First-principles data

crystal, space group, system, method, remark, result, experimental value
β-Ge3N4, P63/m, "(0001) surface, 7.7 Å film", PBEsol, -, E_vac − E_CBM 5.14 eV, -
Ca2In8Sn, Cmmm, "point defect Sc_Ca, sublattice concentration 1/6", r2SCAN+SOC, -, "near-Fermi-level density of states (DOS, window half-width ≈ 0.4 eV) 0.466 states/eV per atom", -
RuAl2(101) slab, I4/mmm, 14.6 Å thick film, MACE-MPA-0+D3(BJ) (machine-learned potential), -, surface energy γ 2.52 J/m2, -
Fe2Rh2Pt5, Fmmm, "(001) surface, 11.5 Å film", r2SCAN, -, work function Φ 5.24 eV, -
Ti4Cu3, P6/mmm, -, r2SCAN+SOC, -, "near-Fermi-level density of states (DOS, window half-width ≈ 0.4 eV) 1.198 states/eV per atom", -
Hf3Nb2C3N2(110) slab, I4/mmm, 9.0 Å thick film, HSE06, -, calculated VBM–CBM gap 0.00 eV, -
Sc2Ga2GeO8, C2/m, "neutral point defect v_O (next to 2 Ga and 1 Ge), 26-atom simulation cell, with respect to the elemental phases", MACE-MPA-0 (machine-learned potential), -, E_form 5.20 eV, -
fluorite PuO2, -, "point defect N_O, sublattice concentration 1/16", HSE06, "doubtful: the cells may be in different spin or electronic states, so their differences needn't come from the stated change", "near-Fermi-level density of states (DOS, window half-width ≈ 0.4 eV) 0.167 states/eV per atom", -
HfTa4Nb5, P4/mmm, -, PBEsol, -, bulk modulus B0 180 GPa, -
ordered Ga0.875Al0.125Sb, Pmm2, "neutral point defect Al_Ga (site 3 of 5), 32-atom simulation cell, with respect to the elemental phases", r2SCAN, -, E_form -0.05 eV, -
chalcopyrite CuAlSe2, -, -, GW (G₀W₀@r2SCAN), -, calculated largest Eg near the Fermi energy 1.856 eV; calculated ε(lowest unoccupied) − ε(highest occupied) 1.856 eV, band gap = 2.6 eV
IrCo4(001) slab, I4/mmm, 8.5 Å thick film, LDA, doubtful: it includes the strain energy of another functional's geometry, surface energy γ 3.56 J/m2, -
Rb4PtAs2(11-20) slab, R-3m, 11.6 Å thick film, PBEsol, -, "near-Fermi-level density of states (DOS, window half-width ≈ 0.2 eV) 0.961 states/eV per atom", -
GeO, Imm2, "free-standing 2D crystal, 2L", rVV10, -, effective mass of electrons 1.46 m_0, -
Pd4Ag5, C2/m, "Cu substituting for Pd (next to 8 Ag and 4 Pd), 1 in 16", PBEsol, -, ΔE_sub 0.13 eV, -
Hf3S5Te, P3m1, -, r2SCAN+D3(BJ), -, lattice parameter a 3.677 Å; unit cell dimension c 18.17 Å, -
Hf5TiN6, P-6m2, "point defect Sn_Ti, sublattice concentration 1/4", HSE06, -, ΔE_sub 6.93 eV, -
ordered PbSe0.4Te0.6(100) slab, Immm, 6.7 Å thick film, LDA, "doubtful: the cells may differ in a second way, such as a distortion that only some of them made, so their differences needn't come from the stated change", "calculated direct gap Eg,dir 0.372 eV", -
Y2Sc4As3Te3, P-1, -, WC, -, "near-Fermi-level density of states (DOS, window half-width ≈ 0.4 eV) 0.459 states/eV per atom", -
Sr3ScRhO6, R-3c, "point defect Pd_Rh, sublattice concentration 1/4", r2SCAN+rVV10, -, total spin magnetic moment of the cell 1 μB; max. atomic spin moment ms 0.598 μB, -
Hf2TiNi, P4/mmm, -, LDA, doubtful: it includes the strain energy of another functional's geometry, formation energy -0.20 eV per atom, -
Mo2Rh5Co, Amm2, "neutral point defect v_Mo (site 2 of 2), 32-site supercell", HSE03, -, "near-Fermi-level density of states (DOS, window half-width ≈ 0.4 eV) 0.531 states/eV per atom; near-EF spin polarization 0.62 %; total spin magnetic moment of the cell 9.695 μB; max. atomic spin moment ms 2.351 μB", -
Au5Ag, Amm2, "neutral point defect v_Ag, Ag-rich limit, 36-atom supercell", PET-OMat-S (machine-learned potential), -, E_form 0.63 eV, -
CoAs2O6(11-20) slab, P-31m, 9.6 Å thick film, PBEsol, not the ground state, surface energy γ 1.17 J/m2, -
TeSe2, C2/m, "free-standing 2D crystal, 1 ML", r2SCAN+rVV10, -, E_vac − E_CBM 3.82 eV, -
In3GaPAs3, P3m1, "point defect Si_As (next to 3 Ga and 1 In), sublattice concentration 1/12", r2SCAN, -, ΔE_sub 1.53 eV, -
Zr2NbSi2, P4/mbm, -, SevenNet-l3i5 (machine-learned potential), -, cell volume per atom 17.9 Å3/atom, -
Cs2TlAs(010) slab, Amm2, 5.6 Å thick film, HSE06, -, E_vac − E_CBM 0.91 eV, -
TiCoSi, P-62m, "point defect Mg_Ti, dopant: Mg, 11.1%", PBEsol, -, "near-Fermi-level density of states (DOS, window half-width ≈ 0.4 eV) 0.697 states/eV per atom", -
KIBr2, R-3m, "neutral point defect v_Br, 28-atom simulation cell, with respect to the elemental phases", r2SCAN, -, E_form 1.45 eV, -
Ti4GaC2S, P-6m2, "(11-20) surface, 7.8 Å film", r2SCAN, -, work function Φ 3.32 eV, -
Cs4K3RbHg4Te4, P222, -, PBEsol, -, formation energy -0.73 eV per atom, -